Calculated properties

When tin-doped HfO2 in the polar Pca2_1 phase, Sn on 3.12% of cation sites (stress-free, Hf31SnO64 SQS supercell, one configuration) is calculated with HSE06, the average clamped static dielectric constant is 20.9, the static dielectric constant along the long a axis at fixed strain is 18.3, the κ along b (static, fixed strain) is 22.6 and the clamped static relative permittivity along the polar axis c is 21.9.
We ran rev-vdW-DF2//r2SCAN+rVV10 on the reaction O-[C3H9Si]* + HfCp(NMe2)3 → O-Hf(C5H5)(NMe2)2* + [C3H9Si]NMe2 (HfCp(NMe2)3 = (cyclopentadienyl)tris(dimethylamido)hafnium) at a full inhibitor layer of (dimethylamino)trimethylsilane (bound by SiMe3(NMe2) + H* → SiC3H9* + C2H7N; 2.5 per nm²), less one molecule per cell, on amorphous HfO2 film surface with an areal OH density of 6.7/nm² (1.19 nm² periodic slab model) (remark: not checked against measurements; one patch of a glass that a learned potential made; other bonds change too) and found that its energy change of reaction from isolated reactants to adsorbed products is -0.68 eV and its reaction energy between isolated reactants and isolated products is -0.37 eV.
We ran ωB97M-V//r2SCAN+rVV10 on the reaction La* + 3 Cl* + PMe3(g) → La vacancy + LaCl3(PMe3)(g) at a top La atom (originally bonded to 8 Cl) on (10-10) LaCl3 surface (in-plane supercell area: 1.96 nm2) (remark: not checked against measurements) and found that its overall ΔE per removed atom is 4.19 eV.
When magnesium-doped wurtzite ZnO (75% of cation sites) (stress-free, Mg36Zn12O48 SQS supercell, one configuration) is calculated with HSE06 (remark: the same calculation in r2SCAN+rVV10 missed its lab check), the ion-clamped dielectric constant perpendicular to c is 2.93 and the ε_∞,∥ is 3.00.
We ran transition-state theory on HSE06-D3(BJ)//r2SCAN+rVV10 on the reaction Si-H* + HfCp(OMe)3 → Si-OMe* + HfH(C5H5)(OMe)2 (HfCp(OMe)3 = (cyclopentadienyl)trimethoxohafnium) on Si(100) (2×1) reconstructed surface with every dimer atom capped by one H (in-plane cell area 1.18 nm², pressure of the gas 10 Pa) (remark: r2SCAN+rVV10 missed its lab check on sticking probabilities; the saddle covers only part of the step) and found that its log10 of the site-normalized net reaction rate in s⁻¹ at 150 °C, with competing channels neglected is -5.1, its log10 of the site-normalized net reaction rate in s⁻¹ at 250 °C, with competing channels neglected is -4.9, its log10 of the site-normalized net reaction rate in s⁻¹ at 350 °C, with competing channels neglected is -4.8 and its log10 of the site-normalized net reaction rate in s⁻¹ at 450 °C, with competing channels neglected is -4.6.
When orthorhombic copper germanide (DFT-r2SCAN optimised structure, a_0 < c_0 < b_0) is calculated with r²SCAN, the G/A (ballistic) across (001) is 0.706 ×10¹⁵ S/m², the G/A (ballistic) across (100) is 0.811 ×10¹⁵ S/m², the G/A (ballistic) across (010) is 0.810 ×10¹⁵ S/m², the G/A (ballistic) across (110) is 0.838 ×10¹⁵ S/m², the G/A (ballistic) across (101) is 0.797 ×10¹⁵ S/m² and the G/A (ballistic) across (011) is 0.748 ×10¹⁵ S/m².
When gaseous GeClI3⁻ (doublet, anion of: chlorotriiodogermane) is calculated with ωB97X-D3(BJ), the ZPVE is 0.075 eV, the ω_min (harmonic) is 14 1/cm and the highest harmonic vibrational frequency is 363 1/cm.
When an O atom (bonded to 1 Ga and 2 Zn; 2.90 Å from the defect) at an O vacancy holding one H (charge +1; as H on metal; the missing O was bonded to 1 In and 3 Zn; nearest metals Zn at 1.8 Å, Zn at 2.0 Å, In at 2.2 Å, Zn at 2.6 Å and Ga at 3.3 Å) in amorphous InGaZnO4 is calculated with r²SCAN (remark: not checked against measurements; a learned potential made the glass; without the cell's charged background, about 0.2 eV higher per unit of positive charge; with the core hole its sign may differ), the initial-state O 1s core-level binding energy shift relative to the O average in the defect-free film is 0.01 eV and the O 1s binding energy shift in the initial-state approximation, relative to the same atom without the defect is 0.35 eV.
We ran r²SCAN on F in an interstitial position (F_{i}) in tungsten mononitride in Pm-3m, No. 221 (kick-out configuration with F on the N site, in equilibrium with 1 bar HF and 1 bar H2, provided no compound precipitates) (remark: not checked against measurements; the lowest interstitial has a host atom off its site, which may take a high barrier to reach; in the undisturbed crystal it would dissolve less, bind to vacancies much more strongly and perhaps move faster) and found that its common logarithm of the equilibrium F-to-host atom ratio in solid solution at 100 °C is -25.5, its common logarithm of the equilibrium F-to-host atom ratio in solid solution at 400 °C is -16.1 and its common logarithm of the equilibrium F-to-host atom ratio in solid solution at 800 °C is -11.6.
We ran PBEsol on P_Ni substitutional defect at the coincidence-site interface of NiAl(110) and cubic (3C) SiC(111) with Si termination (1.16 nm² of interface per solute atom, surface cell ratio 10:14, relative rotation 10.9°, residual SiC strain 1.4% / -0.6%) (remark: the same calculation in r2SCAN missed its lab check; an idealized interface, with no sites tried inside the SiC) and found that its Rice-Wang change in cleavage work per impurity atom (negative when embrittling), impurity left on the NiAl side of the cleaved interface is -0.48 eV.
When one Cl2 molecule in Si32P4O74 model of phosphosilicate glass with one phosphorus atom per eight silicon atoms is calculated with r2SCAN on r2SCAN+rVV10 geometries (remark: not checked against measurements; the glass is a bond-switching model), the E(host + gas) − E(host) − E(free gas) at the most stable site (median of 5 cells) is 0.00 eV.
When the gas-phase reaction SnMe2 → SnMe + Me is calculated with a collision-limit estimate on ωB97M-V//PBE0-D3(BJ) (remark: not checked against measurements; spin-orbit coupling is treated only roughly), the common logarithm of an upper bound on the high-pressure-limit rate constant in s⁻¹ at 200 °C is -8.3, the common logarithm of an upper bound on the high-pressure-limit rate constant in s⁻¹ at 300 °C is -3.8 and the common logarithm of an upper bound on the high-pressure-limit rate constant in s⁻¹ at 400 °C is -0.7.
When the Zr–O complex (Zr_{Si}–O_{i}) in quartz (silica) in P3_221, No. 154 (charge +2, spin 1, about C1 symmetry, nucleus: O with 1 O at 1.22 Å and 1 Si at 1.91 Å, 1.22 Å from the atom with the most spin) is calculated with HSE06, the ¹⁷O principal hyperfine coupling constant (smallest in magnitude) is 22.3 MHz, the intermediate-magnitude principal value of the ¹⁷O hyperfine tensor is -62.5 MHz, the largest-magnitude principal value of the ¹⁷O hyperfine tensor is -94.7 MHz and the core-polarization contribution to the ¹⁷O isotropic hyperfine coupling constant is 53.6 MHz.
We ran transition-state theory with Eckart tunneling on PBE0-D3(BJ)//ωB97X-D3(BJ) on the gas-phase reaction SiCl3(CH2CH2CH3) + SiH(OSiH3)3 → Si(OSiH3)3(SiCl2(CH2CH2CH3)) + HCl (second reactant: a molecular model of a hydride; surface modeled: silica) (remark: not checked against measurements) and found that its log10 k at 100 °C (high-pressure limit, k in cm³ molecule⁻¹ s⁻¹) is -46.4, its log10 k at 200 °C (high-pressure limit, k in cm³ molecule⁻¹ s⁻¹) is -40.0, its log10 k at 300 °C (high-pressure limit, k in cm³ molecule⁻¹ s⁻¹) is -35.7 and its log10 k at 400 °C (high-pressure limit, k in cm³ molecule⁻¹ s⁻¹) is -32.7.
When H_i near the a-HfO2/a-Al2O3 interface (4.6 Å inside a-Al2O3 from interface 2, coordinated by 1 O (q = +1) or 2 Al (q = -1)) is calculated with HISS (remark: one site in one model; a metastable level in HSE06; the same calculation in HSE06 missed its lab check), the E(+1/0) − E_V, with E_V of amorphous HfO2 is 5.94 eV and the E(0/-1) − E_V, with E_V of amorphous HfO2 is 2.75 eV.
When Mn on Al's site in NiAl in Pm-3m is calculated with r²SCAN (remark: not checked against measurements), the E_sol(Mn), μ_Mn = E_bulk(Mn), μ_Al = E_bulk(Al) is 0.80 eV.
We ran r²SCAN on polar orthorhombic (Pca21) HfO2 with La on 6.25% of the cation sites and compensating vacancies on 1.56% of the O sites ((111) film at 0% biaxial strain, one quasi-random Hf30La2O63 cell, single domain, axis 1 the long one and 3 along the polarization as counted from fluorite) (remark: not checked against measurements) and found that its elastic constant C11 is 343 GPa, its elastic constant C22 is 375 GPa, its elastic constant C33 is 380 GPa, its elastic constant C23 is 125 GPa, its elastic constant C13 is 103 GPa and its elastic constant C12 is 131 GPa.
We ran r²SCAN on Re3N in P-6m2, No. 187 (remark: not checked against measurements) and found that its fraction of the Fermi surface area on open sheets is 89 % and its closed electron pocket share of the Fermi surface area is 11 %.
We ran r²SCAN on Ru on O's site in IrO2 in P42/mnm (rich limits set by the pure elements or spontaneous vacancies, ignoring other compounds) (remark: not checked against measurements) and found that its heat of solution of bulk ruthenium at the Ir-rich limit is 5.07 eV and its heat of solution of bulk ruthenium at the O-rich limit is 6.49 eV.
We ran r²SCAN on cerium-doped ZrO2 in the polar Pca2_1 phase, Ce on 12.5% of cation sites (stress-free, Zr28Ce4O64 SQS supercell, one configuration) (remark: not checked against measurements) and found that its arithmetic mean of the Voigt and Reuss bulk moduli is 201 GPa and its G_H is 96 GPa.
When a Sb dopant on an Y site (Sb_{Y}) in YAl3N4 in Cm, No. 8 (ordered alloy) is calculated with DD-RSH-CAM, the closest antimony–nitrogen distance, charge state +2 is 1.95 Å, the Δr(Sb) from the lattice site, q = +2 is 0.03 Å, the closest antimony–nitrogen distance, charge state +1 is 2.00 Å, the Δr(Sb) from the lattice site, q = +1 is 0.23 Å, the closest antimony–nitrogen distance, charge state 0 is 2.07 Å and the Δr(Sb) from the lattice site, q = 0 is 0.39 Å.
When an As atom (bonded to 1 H at 1.51 Å and 3 Ga at 2.44 to 2.52 Å; 1.3 Å into the GaAs from the interface) in a stack of HfO2 on GaAs(110) is calculated with HSE06 (remark: one small model of the interface), the As IAO charge (ground state) is -0.06 e.
We ran HSE06 ΔSCF on r2SCAN+rVV10 geometries on an N atom (bonded to 2 C and Si; accepting an H bond from O) of intact adsorbed SiMe2(NMe2)2 on am-Al2O3 with a surface OH concentration of 7.2 per nm² (adsorbed at a surface density of 0.90 × 10¹⁴ per cm²) (remark: not checked against measurements; one small patch, and a learned potential made the glass; the surface is metastable, as it has a lower form) and found that its N 1s core-level binding energy minus that of N bonded to 2 C and one Si in SiMe2(NMe2)2(g) is 0.98 eV.
We ran ωB97M-V/SMD//B3LYP-D4 on SiH3-SnH3(aq) (starting species, no attack yet on the dash-marked bond) and found that its WBI(Si–Sn_leaving) is 0.99, its IAO partial charge of the central Si is 0.31 e, its intrinsic atomic orbital (IAO) charge of the departing tin is 0.55 e, its HOMO level is -9.664 eV and its energy of the lowest unoccupied molecular orbital (which may be diffuse) is 0.976 eV.